Simulation summary

gaseous GaMe2(NEt2), name: (diethylamido)dimethylgallium
functional: binary-encounter-Bethe (BEB) theory on Hartree-Fock orbitals with an ωB97M-V threshold
remark: not checked against measurements
50 eV total electron ionisation (EI) cross-section: 20.6 Å²
70 eV total electron ionisation (EI) cross-section: 21.9 Å²
100 eV total electron ionisation (EI) cross-section: 21.4 Å²
200 eV total electron ionisation (EI) cross-section: 17.2 Å²
500 eV total electron ionisation (EI) cross-section: 10.2 Å²
1000 eV total electron ionisation (EI) cross-section: 6.29 Å²

gaseous Mo(C2H4)(CO)3, name: tricarbonyl(ethylene)molybdenum
functional: binary-encounter-Bethe (BEB) theory on Hartree-Fock orbitals with an ωB97M-V threshold
remark: not checked against measurements; Hartree-Fock's electronic state may differ from DFT's
50 eV total electron ionisation (EI) cross-section: 17.0 Å²
70 eV total electron ionisation (EI) cross-section: 18.4 Å²
100 eV total electron ionisation (EI) cross-section: 18.3 Å²
200 eV total electron ionisation (EI) cross-section: 15.1 Å²
500 eV total electron ionisation (EI) cross-section: 9.17 Å²
1000 eV total electron ionisation (EI) cross-section: 5.63 Å²

gaseous Mn(MeCp)(CO)3, name: tricarbonyl(methylcyclopentadienyl)manganese
functional: binary-encounter-Bethe (BEB) theory on Hartree-Fock orbitals with an ωB97M-V threshold
remark: not checked against measurements; its ionization threshold is unsure; Hartree-Fock's electronic state may differ from DFT's
50 eV total electron ionisation (EI) cross-section: 21.1 Å²
70 eV total electron ionisation (EI) cross-section: 23.3 Å²
100 eV total electron ionisation (EI) cross-section: 23.5 Å²
200 eV total electron ionisation (EI) cross-section: 19.8 Å²
500 eV total electron ionisation (EI) cross-section: 12.2 Å²
1000 eV total electron ionisation (EI) cross-section: 7.57 Å²

gaseous RhCp(CO)2, name: dicarbonyl(cyclopentadienyl)rhodium
functional: binary-encounter-Bethe (BEB) theory on Hartree-Fock orbitals with an ωB97M-V threshold
remark: not checked against measurements; Hartree-Fock's electronic state may differ from DFT's
50 eV total electron ionisation (EI) cross-section: 18.5 Å²
70 eV total electron ionisation (EI) cross-section: 20.1 Å²
100 eV total electron ionisation (EI) cross-section: 20.1 Å²
200 eV total electron ionisation (EI) cross-section: 16.6 Å²
500 eV total electron ionisation (EI) cross-section: 10.1 Å²
1000 eV total electron ionisation (EI) cross-section: 6.23 Å²

gaseous Si(iPr)3, name: triisopropylsilicon
functional: binary-encounter-Bethe (BEB) theory on Hartree-Fock orbitals with an ωB97M-V threshold
remark: not checked against measurements
50 eV total electron ionisation (EI) cross-section: 26.4 Å²
70 eV total electron ionisation (EI) cross-section: 27.8 Å²
100 eV total electron ionisation (EI) cross-section: 26.8 Å²
200 eV total electron ionisation (EI) cross-section: 21.0 Å²
500 eV total electron ionisation (EI) cross-section: 12.1 Å²
1000 eV total electron ionisation (EI) cross-section: 7.32 Å²

gaseous Te(SiMe3)2, name: bis(trimethylsilyl)tellurium
functional: binary-encounter-Bethe (BEB) theory on Hartree-Fock orbitals with an ωB97M-V threshold
remark: not checked against measurements
50 eV total electron ionisation (EI) cross-section: 28.5 Å²
70 eV total electron ionisation (EI) cross-section: 29.2 Å²
100 eV total electron ionisation (EI) cross-section: 27.7 Å²
200 eV total electron ionisation (EI) cross-section: 21.0 Å²
500 eV total electron ionisation (EI) cross-section: 11.9 Å²
1000 eV total electron ionisation (EI) cross-section: 7.14 Å²

gaseous Hf(NH3), name: amminehafnium
functional: binary-encounter-Bethe (BEB) theory on Hartree-Fock orbitals with an ωB97M-V threshold
remark: not checked against measurements; Hartree-Fock's electronic state may differ from DFT's
50 eV total electron ionisation (EI) cross-section: 12.1 Å²
70 eV total electron ionisation (EI) cross-section: 11.5 Å²
100 eV total electron ionisation (EI) cross-section: 10.3 Å²
200 eV total electron ionisation (EI) cross-section: 7.50 Å²
500 eV total electron ionisation (EI) cross-section: 4.17 Å²
1000 eV total electron ionisation (EI) cross-section: 2.47 Å²

gaseous RuMe(CO), name: carbonyl(methyl)ruthenium
functional: binary-encounter-Bethe (BEB) theory on Hartree-Fock orbitals with an ωB97M-V threshold
remark: not checked against measurements; Hartree-Fock's electronic state may differ from DFT's
50 eV total electron ionisation (EI) cross-section: 11.3 Å²
70 eV total electron ionisation (EI) cross-section: 12.0 Å²
100 eV total electron ionisation (EI) cross-section: 11.8 Å²
200 eV total electron ionisation (EI) cross-section: 9.64 Å²
500 eV total electron ionisation (EI) cross-section: 5.81 Å²
1000 eV total electron ionisation (EI) cross-section: 3.56 Å²

gaseous Ti(NMe2)(OH)2, name: (dimethylamido)dihydroxotitanium
functional: binary-encounter-Bethe (BEB) theory on Hartree-Fock orbitals with an ωB97M-V threshold
remark: not checked against measurements; Hartree-Fock's electronic state may differ from DFT's
50 eV total electron ionisation (EI) cross-section: 13.6 Å²
70 eV total electron ionisation (EI) cross-section: 14.8 Å²
100 eV total electron ionisation (EI) cross-section: 14.7 Å²
200 eV total electron ionisation (EI) cross-section: 12.2 Å²
500 eV total electron ionisation (EI) cross-section: 7.38 Å²
1000 eV total electron ionisation (EI) cross-section: 4.53 Å²

gaseous CrI, name: chromium monoiodide
functional: binary-encounter-Bethe (BEB) theory on Hartree-Fock orbitals with an ωB97M-V threshold
remark: not checked against measurements; its ionization threshold is unsure; Hartree-Fock's electronic state may differ from DFT's
50 eV total electron ionisation (EI) cross-section: 9.63 Å²
70 eV total electron ionisation (EI) cross-section: 9.41 Å²
100 eV total electron ionisation (EI) cross-section: 8.67 Å²
200 eV total electron ionisation (EI) cross-section: 6.50 Å²
500 eV total electron ionisation (EI) cross-section: 3.74 Å²
1000 eV total electron ionisation (EI) cross-section: 2.26 Å²

gaseous IrCp(CNMe), name: (cyclopentadienyl)(methyl isocyanide)iridium
functional: binary-encounter-Bethe (BEB) theory on Hartree-Fock orbitals with an ωB97M-V threshold
remark: not checked against measurements; Hartree-Fock's electronic state may differ from DFT's; a ground state's spin is unsure
50 eV total electron ionisation (EI) cross-section: 22.8 Å²
70 eV total electron ionisation (EI) cross-section: 23.9 Å²
100 eV total electron ionisation (EI) cross-section: 23.2 Å²
200 eV total electron ionisation (EI) cross-section: 18.5 Å²
500 eV total electron ionisation (EI) cross-section: 10.9 Å²
1000 eV total electron ionisation (EI) cross-section: 6.61 Å²

gaseous Zr(NEtMe)2, name: bis(ethylmethylamido)zirconium
functional: binary-encounter-Bethe (BEB) theory on Hartree-Fock orbitals with an ωB97M-V threshold
remark: not checked against measurements; Hartree-Fock's electronic state may differ from DFT's; a ground state's spin is unsure; spin-contaminated
50 eV total electron ionisation (EI) cross-section: 25.0 Å²
70 eV total electron ionisation (EI) cross-section: 26.2 Å²
100 eV total electron ionisation (EI) cross-section: 25.3 Å²
200 eV total electron ionisation (EI) cross-section: 19.9 Å²
500 eV total electron ionisation (EI) cross-section: 11.6 Å²
1000 eV total electron ionisation (EI) cross-section: 7.03 Å²

gaseous HfCpF2, name: (cyclopentadienyl)difluorohafnium
functional: binary-encounter-Bethe (BEB) theory on Hartree-Fock orbitals with an ωB97M-V threshold
remark: not checked against measurements; Hartree-Fock's electronic state may differ from DFT's
50 eV total electron ionisation (EI) cross-section: 14.3 Å²
70 eV total electron ionisation (EI) cross-section: 15.6 Å²
100 eV total electron ionisation (EI) cross-section: 15.6 Å²
200 eV total electron ionisation (EI) cross-section: 12.9 Å²
500 eV total electron ionisation (EI) cross-section: 7.85 Å²
1000 eV total electron ionisation (EI) cross-section: 4.84 Å²

gaseous WCp2, name: bis(cyclopentadienyl)tungsten
functional: binary-encounter-Bethe (BEB) theory on Hartree-Fock orbitals with an ωB97M-V threshold
remark: not checked against measurements; Hartree-Fock's electronic state may differ from DFT's
50 eV total electron ionisation (EI) cross-section: 27.0 Å²
70 eV total electron ionisation (EI) cross-section: 28.1 Å²
100 eV total electron ionisation (EI) cross-section: 27.1 Å²
200 eV total electron ionisation (EI) cross-section: 21.2 Å²
500 eV total electron ionisation (EI) cross-section: 12.4 Å²
1000 eV total electron ionisation (EI) cross-section: 7.47 Å²

gaseous Ir(C5Me5)(CO)2, name: dicarbonyl(pentamethylcyclopentadienyl)iridium
functional: binary-encounter-Bethe (BEB) theory on Hartree-Fock orbitals with an ωB97M-V threshold
remark: not checked against measurements; Hartree-Fock's electronic state may differ from DFT's
50 eV total electron ionisation (EI) cross-section: 30.7 Å²
70 eV total electron ionisation (EI) cross-section: 33.1 Å²
100 eV total electron ionisation (EI) cross-section: 32.7 Å²
200 eV total electron ionisation (EI) cross-section: 26.6 Å²
500 eV total electron ionisation (EI) cross-section: 15.9 Å²
1000 eV total electron ionisation (EI) cross-section: 9.70 Å²

gaseous NbO(OH)2, name: dihydroxooxoniobium
functional: binary-encounter-Bethe (BEB) theory on Hartree-Fock orbitals with an ωB97M-V threshold
remark: not checked against measurements; Hartree-Fock's electronic state may differ from DFT's
50 eV total electron ionisation (EI) cross-section: 7.85 Å²
70 eV total electron ionisation (EI) cross-section: 8.74 Å²
100 eV total electron ionisation (EI) cross-section: 8.93 Å²
200 eV total electron ionisation (EI) cross-section: 7.64 Å²
500 eV total electron ionisation (EI) cross-section: 4.77 Å²
1000 eV total electron ionisation (EI) cross-section: 2.97 Å²

gaseous TaHF, name: fluorohydridotantalum
functional: binary-encounter-Bethe (BEB) theory on Hartree-Fock orbitals with an ωB97M-V threshold
remark: not checked against measurements; Hartree-Fock's electronic state may differ from DFT's; a ground state's spin is unsure
50 eV total electron ionisation (EI) cross-section: 6.42 Å²
70 eV total electron ionisation (EI) cross-section: 6.66 Å²
100 eV total electron ionisation (EI) cross-section: 6.45 Å²
200 eV total electron ionisation (EI) cross-section: 5.19 Å²
500 eV total electron ionisation (EI) cross-section: 3.12 Å²
1000 eV total electron ionisation (EI) cross-section: 1.92 Å²

gaseous Mg(NH2), name: amidomagnesium
functional: binary-encounter-Bethe (BEB) theory on Hartree-Fock orbitals with an ωB97M-V threshold
remark: not checked against measurements
50 eV total electron ionisation (EI) cross-section: 6.30 Å²
70 eV total electron ionisation (EI) cross-section: 6.18 Å²
100 eV total electron ionisation (EI) cross-section: 5.68 Å²
200 eV total electron ionisation (EI) cross-section: 4.21 Å²
500 eV total electron ionisation (EI) cross-section: 2.35 Å²
1000 eV total electron ionisation (EI) cross-section: 1.40 Å²

gaseous B(SiH3)2, name: bis(silyl)boron
functional: binary-encounter-Bethe (BEB) theory on Hartree-Fock orbitals with an ωB97M-V threshold
remark: not checked against measurements
50 eV total electron ionisation (EI) cross-section: 11.0 Å²
70 eV total electron ionisation (EI) cross-section: 11.0 Å²
100 eV total electron ionisation (EI) cross-section: 10.2 Å²
200 eV total electron ionisation (EI) cross-section: 7.47 Å²
500 eV total electron ionisation (EI) cross-section: 4.12 Å²
1000 eV total electron ionisation (EI) cross-section: 2.44 Å²

gaseous Al(acac)2, name: bis(acetylacetonato)aluminium
functional: binary-encounter-Bethe (BEB) theory on Hartree-Fock orbitals with an ωB97M-V threshold
remark: not checked against measurements
50 eV total electron ionisation (EI) cross-section: 27.6 Å²
70 eV total electron ionisation (EI) cross-section: 29.9 Å²
100 eV total electron ionisation (EI) cross-section: 29.7 Å²
200 eV total electron ionisation (EI) cross-section: 24.3 Å²
500 eV total electron ionisation (EI) cross-section: 14.6 Å²
1000 eV total electron ionisation (EI) cross-section: 8.91 Å²

gaseous InMeEt, name: ethyl(methyl)indium
functional: binary-encounter-Bethe (BEB) theory on Hartree-Fock orbitals with an ωB97M-V threshold
remark: not checked against measurements
50 eV total electron ionisation (EI) cross-section: 12.7 Å²
70 eV total electron ionisation (EI) cross-section: 13.3 Å²
100 eV total electron ionisation (EI) cross-section: 12.8 Å²
200 eV total electron ionisation (EI) cross-section: 10.2 Å²
500 eV total electron ionisation (EI) cross-section: 6.06 Å²
1000 eV total electron ionisation (EI) cross-section: 3.71 Å²

gaseous WO(OMe)2, name: dimethoxooxotungsten
functional: binary-encounter-Bethe (BEB) theory on Hartree-Fock orbitals with an ωB97M-V threshold
remark: not checked against measurements; Hartree-Fock's electronic state may differ from DFT's
50 eV total electron ionisation (EI) cross-section: 12.9 Å²
70 eV total electron ionisation (EI) cross-section: 14.1 Å²
100 eV total electron ionisation (EI) cross-section: 14.1 Å²
200 eV total electron ionisation (EI) cross-section: 11.7 Å²
500 eV total electron ionisation (EI) cross-section: 7.17 Å²
1000 eV total electron ionisation (EI) cross-section: 4.41 Å²

gaseous Mn(MeCp)(CO)2, name: dicarbonyl(methylcyclopentadienyl)manganese
functional: binary-encounter-Bethe (BEB) theory on Hartree-Fock orbitals with an ωB97M-V threshold
remark: not checked against measurements; Hartree-Fock's electronic state may differ from DFT's; a ground state's spin is unsure
50 eV total electron ionisation (EI) cross-section: 18.3 Å²
70 eV total electron ionisation (EI) cross-section: 20.1 Å²
100 eV total electron ionisation (EI) cross-section: 20.2 Å²
200 eV total electron ionisation (EI) cross-section: 16.9 Å²
500 eV total electron ionisation (EI) cross-section: 10.4 Å²
1000 eV total electron ionisation (EI) cross-section: 6.43 Å²

gaseous TeMe(NHMe), name: methyl(methylamido)tellurium
functional: binary-encounter-Bethe (BEB) theory on Hartree-Fock orbitals with an ωB97M-V threshold
remark: not checked against measurements
50 eV total electron ionisation (EI) cross-section: 12.9 Å²
70 eV total electron ionisation (EI) cross-section: 13.3 Å²
100 eV total electron ionisation (EI) cross-section: 12.6 Å²
200 eV total electron ionisation (EI) cross-section: 9.63 Å²
500 eV total electron ionisation (EI) cross-section: 5.50 Å²
1000 eV total electron ionisation (EI) cross-section: 3.30 Å²

gaseous ZnEt2(PMe3), name: diethyl(trimethylphosphine)zinc
functional: binary-encounter-Bethe (BEB) theory on Hartree-Fock orbitals with an ωB97M-V threshold
remark: not checked against measurements
50 eV total electron ionisation (EI) cross-section: 25.1 Å²
70 eV total electron ionisation (EI) cross-section: 26.5 Å²
100 eV total electron ionisation (EI) cross-section: 25.7 Å²
200 eV total electron ionisation (EI) cross-section: 20.5 Å²
500 eV total electron ionisation (EI) cross-section: 12.2 Å²
1000 eV total electron ionisation (EI) cross-section: 7.52 Å²

gaseous InMe2(AsH3), name: (arsine)dimethylindium
functional: binary-encounter-Bethe (BEB) theory on Hartree-Fock orbitals with an ωB97M-V threshold
remark: not checked against measurements
50 eV total electron ionisation (EI) cross-section: 15.4 Å²
70 eV total electron ionisation (EI) cross-section: 15.9 Å²
100 eV total electron ionisation (EI) cross-section: 15.1 Å²
200 eV total electron ionisation (EI) cross-section: 11.7 Å²
500 eV total electron ionisation (EI) cross-section: 6.83 Å²
1000 eV total electron ionisation (EI) cross-section: 4.15 Å²

gaseous Pd(allyl)2, name: bis(allyl)palladium
functional: binary-encounter-Bethe (BEB) theory on Hartree-Fock orbitals with an ωB97M-V threshold
remark: not checked against measurements; Hartree-Fock's electronic state may differ from DFT's
50 eV total electron ionisation (EI) cross-section: 18.8 Å²
70 eV total electron ionisation (EI) cross-section: 20.0 Å²
100 eV total electron ionisation (EI) cross-section: 19.6 Å²
200 eV total electron ionisation (EI) cross-section: 15.8 Å²
500 eV total electron ionisation (EI) cross-section: 9.41 Å²
1000 eV total electron ionisation (EI) cross-section: 5.74 Å²

gaseous Rh(PH3), name: (phosphine)rhodium
functional: binary-encounter-Bethe (BEB) theory on Hartree-Fock orbitals with an ωB97M-V threshold
remark: not checked against measurements; Hartree-Fock's electronic state may differ from DFT's
50 eV total electron ionisation (EI) cross-section: 11.3 Å²
70 eV total electron ionisation (EI) cross-section: 11.6 Å²
100 eV total electron ionisation (EI) cross-section: 11.2 Å²
200 eV total electron ionisation (EI) cross-section: 8.79 Å²
500 eV total electron ionisation (EI) cross-section: 5.16 Å²
1000 eV total electron ionisation (EI) cross-section: 3.13 Å²

gaseous AlH(SH), name: hydrido(sulfanyl)aluminium
functional: binary-encounter-Bethe (BEB) theory on Hartree-Fock orbitals with an ωB97M-V threshold
remark: not checked against measurements
50 eV total electron ionisation (EI) cross-section: 8.12 Å²
70 eV total electron ionisation (EI) cross-section: 7.95 Å²
100 eV total electron ionisation (EI) cross-section: 7.24 Å²
200 eV total electron ionisation (EI) cross-section: 5.22 Å²
500 eV total electron ionisation (EI) cross-section: 2.85 Å²
1000 eV total electron ionisation (EI) cross-section: 1.67 Å²

gaseous Al(iPr)2, name: diisopropylaluminium
functional: binary-encounter-Bethe (BEB) theory on Hartree-Fock orbitals with an ωB97M-V threshold
remark: not checked against measurements
50 eV total electron ionisation (EI) cross-section: 19.4 Å²
70 eV total electron ionisation (EI) cross-section: 20.1 Å²
100 eV total electron ionisation (EI) cross-section: 19.3 Å²
200 eV total electron ionisation (EI) cross-section: 14.9 Å²
500 eV total electron ionisation (EI) cross-section: 8.54 Å²
1000 eV total electron ionisation (EI) cross-section: 5.13 Å²

gaseous RhCp(PMe3), name: (cyclopentadienyl)(trimethylphosphine)rhodium
functional: binary-encounter-Bethe (BEB) theory on Hartree-Fock orbitals with an ωB97M-V threshold
remark: not checked against measurements; Hartree-Fock's electronic state may differ from DFT's; a ground state's spin is unsure
50 eV total electron ionisation (EI) cross-section: 27.9 Å²
70 eV total electron ionisation (EI) cross-section: 29.4 Å²
100 eV total electron ionisation (EI) cross-section: 28.5 Å²
200 eV total electron ionisation (EI) cross-section: 22.5 Å²
500 eV total electron ionisation (EI) cross-section: 13.2 Å²
1000 eV total electron ionisation (EI) cross-section: 8.01 Å²

gaseous Mo(allyl)(CO)2, name: (allyl)dicarbonylmolybdenum
functional: binary-encounter-Bethe (BEB) theory on Hartree-Fock orbitals with an ωB97M-V threshold
remark: not checked against measurements; Hartree-Fock's electronic state may differ from DFT's; a ground state's spin is unsure
50 eV total electron ionisation (EI) cross-section: 17.0 Å²
70 eV total electron ionisation (EI) cross-section: 18.1 Å²
100 eV total electron ionisation (EI) cross-section: 17.9 Å²
200 eV total electron ionisation (EI) cross-section: 14.5 Å²
500 eV total electron ionisation (EI) cross-section: 8.72 Å²
1000 eV total electron ionisation (EI) cross-section: 5.34 Å²